DFT results

formula; symmetry; case; method; remark; result
cyclo[C(CH2CH3)(SiCl)CHCHCHCH] adsorbed on Si-terminated CoSi2(111); -; -; rev-vdW-DF2; -; "net Bader charge on the adsorbate -0.93 e; work function change on adsorption (one adsorbate per 1.12 nm²) -0.54 eV; highest harmonic wavenumber of the adsorbate 3099 cm-1"
Ru(0001) fully covered with fcc-site H; -; "surface Ru atom (bonded to H and 9 Ru, and to O of the adsorbate; level with the adsorbate-free surface's top heavy atom; one of 3 alike) beside adsorbed atomic O, adsorbate coverage of 0.99 per nm²"; PBEsol ΔSCF on r2SCAN+rVV10 geometries; "at best metastable, as a reacted form is lower; a bond of the surface opens"; "core-level Ru 3d5/2 binding energy (from the Fermi level, calibrated to one measured line) 280.05 eV; core-level Ru 3d5/2 binding-energy shift (relative to the substrate's own line) 0.06 eV"
CH3CNHCH2* → CH3CNCH2* + H* on Ni/Si-terminated NiSi(111); -; -; RPBE//rev-vdW-DF2; -; activation barrier from the adsorbed reactant 1.34 eV
3C-silicon carbide; F-43m; cobalt dopant on a carbon site (Co_C), defect charge +1, off-center Co resembling an interstitial next to a vacancy, scattering by free carriers excluded, 1e20 defects per cm³; PBEsol (partly with r2SCAN force constants) + T-matrix and Boltzmann transport; "the same calculation in r2SCAN missed its lab check on dopants that give free carriers; the defect's scattering is probably a little low; may not be converged in the phonon mesh; from a small supercell, whose images affect the defect strongly; rough, as a distortion around the defect is nearly unstable"; lattice thermal conductivity at 300 K (with only the defect's force-constant change) 153 W/(m K)
Al on the Sc sublattice at the Σ3 (112)[1-10] symmetric tilt GB of Cu3Au-structured Al3Sc; -; substituting for Sc on the boundary plane, one antisite atom per 1.64 nm²; DFT-r2SCAN; not checked against measurements; segregation energy from a substitutional site in bulk Al3Sc (negative if bound) -1.23 eV
α-gallium nitride; -; gallium–nitrogen divacancy (V_Ga–V_N), M_tot = 2 μ_B at q = +2, M_tot = 1 μ_B at q = +1; HISS; such values missed their lab check; "relaxation energy (charge +2, from the geometry of charge +1) 0.71 eV; Huang Rhys factor (charge +2, from the geometry of charge +1) 17; effective phonon energy (charge +2, along the +2/+1 configuration coordinate) 37 meV; relaxation energy (charge +1, from the geometry of charge +2) 0.74 eV; Huang Rhys factor (charge +1, from the geometry of charge +2) 17; effective phonon energy (charge +1, along the +2/+1 configuration coordinate) 39 meV"
aqueous-phase scission of the germanium–oxygen bond in GeCl3-OGeH3 (a molecular model for GeO2) by the HF2⁻ ion; -; microsolvated by 3 extra waters, 1 mol/L etchant, associative route; PBE0-D3(BJ)/SMD//B3LYP-D4; this method missed its lab check; "Gibbs energy of the reactant complex relative to the separated reactants (25 °C) 33.8 kJ/mol; Gibbs energy of the first intermediate relative to the separated reactants (adduct, 25 °C) 7.2 kJ/mol; Gibbs energy of the second transition state relative to the separated reactants (Ge-O forms and H transfer, 25 °C) 27.5 kJ/mol; Gibbs energy of the second intermediate relative to the separated reactants (adduct, 25 °C) 9.6 kJ/mol; Gibbs energy of the third transition state relative to the separated reactants (2 H transfers, 25 °C) 11.8 kJ/mol; Gibbs energy of the third intermediate relative to the separated reactants (adduct, 25 °C) 7.6 kJ/mol"
amorphous multicomponent oxide with In, Ga and Zn cations in a mole ratio of 10:1:1; -; O atom (bonded to 2 In and 2 Zn at 1.90 to 2.32 Å), quenched, defect-free, sample ID 1; r2SCAN with semicore states; "such values missed their lab check; a learned potential made the glass"; quadrupole coupling C_Q of ¹⁷O 1.97 MHz